Within r2SCAN, Ti4InC2 (space group Cmcm) (remark: the magnetic order is undecided) is found to have a net magnetization of 0.00 Bohr magnetons per atom.
Within r²SCAN+rVV10, LiZnCl₃ (space group Cmc2₁) is found to have a modulus of rigidity (G) of 11 GPa and a Young's modulus (Y) of 28 GPa.
Within the study of a defect in HSE06 (with r²SCAN's lattice and size correction), Ta substituting for Ti (Ta_Ti) in CaTiGeO₅ (space group C2/c) is found to have a donor level below the CBM (HSE06) of 0.35 eV and a deepest defect level from the nearest band edge (HSE06) of 0.35 eV.
Within r2SCAN, HfTaAlC (space group P6₃mc) is found to have a bulk modulus K of 176 GPa.
Within r2SCAN, AgBiCl₄ (space group C2/c) is found to have a computed E_g of 3.31 eV.
Cu₂CdSnSe₃S (space group Cm) was studied in r2SCAN, where its minimum swap energy ΔE_swap over pairs of unlike atoms equals 0.19 eV.
Within r2SCAN, the (100) Mg₃ZnGa₈Sn₄N₁₆ surface (space group I-4m2) is found to have a specific surface energy of 1.86 J/m².
Sc₇ZrW₁₂O₄₈ (space group P1) was studied in r2SCAN, where its modulus of rigidity (G) equals 24 GPa and its Young's modulus (Y) equals 60 GPa.
When MnSi (P213) is measured, the density is 5.9 g/cm³ (given as specific gravity). Within r2SCAN, B20 MnSi is found to have a density of 5.82 g/cm³, an energy relative to competing phases of -10 meV atom⁻¹, a cohesive energy of the solid of 4.27 eV atom⁻¹ and a total DOS at the Fermi energy of 0.25 per eV per atom.
Cu at an interstitial site (Cuᵢ) in ScIrO₄ (space group P2₁/c) was studied in r2SCAN (remark: may include the filling of a band), where its binding energy of an extra copper atom to the host lattice equals -0.61 eV.
In experiments on Cu2MgSiS4 (Pmn21), the band gap is 3.2 eV (orthorhombic). wurtzite-stannite Cu₂MgSiS₄ was studied in HSE06, where its computed E_g^dir equals 3.13 eV.
Within r²SCAN+rVV10, ilmenite-type ZnGeO3 (space group R-3) is found to have a modulus of rigidity (G) of 67 GPa and a Young's modulus (Y) of 180 GPa.
Na substituting for Mg (Na_Mg) in MgB₉N (space group R-3m) was studied in r²SCAN, against HSE06's band edges, where its acceptor charge transition level referenced to the VBM equals 0.61 eV, its depth ΔE of the deepest defect level from the closer of E_c and E_v equals 0.61 eV and its defect-related photoluminescence (PL) peak energy equals 1.42 eV.
Within LDA, Nb₄CoSi (space group P4/mcc) (compare: mixture) is found to have a volume V calculated within the local density approximation (LDA) of 15.28 Å3/atom and an E_f (LDA) of -0.391 eV atom⁻¹.
The (110) surface of HfTa3Ga2 (space group Fmm2) was studied in r2SCAN, where its hydrogen adsorption energy calculated with the r²SCAN functional equals -1.16 eV, its nitrogen adsorption energy calculated with the r²SCAN functional equals -2.31 eV and its hydrogen adsorption energy minus nitrogen adsorption energy with the r2SCAN meta-GGA functional equals 1.152 eV.
Within r²SCAN+rVV10, Ba₂CdSe₃ (space group Pnma) is found to have a bulk modulus K of 41 GPa.
Experimentally, CsLaCdTe3 (Cmcm) has a density of 5.404 g/cm³ (orthorhombic, calculated from X-ray cell). CsLaCdTe₃ (space group Cmcm) was studied in r²SCAN+rVV10, where its density equals 5.40 g/cm³, its energy relative to competing phases equals -20 meV atom⁻¹ and its cohesive energy of the solid equals 3.68 eV atom⁻¹.
ErPdAs (space group P6₃/mmc) was studied in r2SCAN, where its density equals 9.91 g/cm³, its energy relative to competing phases equals 41 meV atom⁻¹ and its total DOS at the Fermi energy equals 0.22 per eV per atom.
TlBiO₂ (space group C2/c) was studied in rev-vdW-DF2, where its net magnetization equals 0.00 Bohr magnetons per atom.
Within HSE06+D3, WSe₇F₄₈ (space group R-3) is found to have a computed E_g of 7.36 eV.
Al15TiW8O48 (space group P312) was studied in r2SCAN, where its max. atomic moment equals 0.15 μB, its saturation magnetic polarisation J_s equals 0.02 T and its absolute spin polarisation at the Fermi level equals 91 %.
Within r2SCAN, Mg₂Mn₂Ta₂O₉ (space group P-3c1) is found to have a density of 6.58 g/cm³, an energy relative to competing phases of 12 meV atom⁻¹ and a cohesive energy of the solid of 6.22 eV atom⁻¹.
Within r2SCAN, WAlB MAB phase is found to have a net magnetization of 0.00 Bohr magnetons per atom.
Within r²SCAN+rVV10, Y₅Rh₂Bi (space group I4/mcm) is found to have a density of 7.00 g/cm³, an energy relative to competing phases of 24 meV atom⁻¹, a cohesive energy of the solid of 5.25 eV atom⁻¹ and a total DOS at the Fermi energy of 0.89 per eV per atom.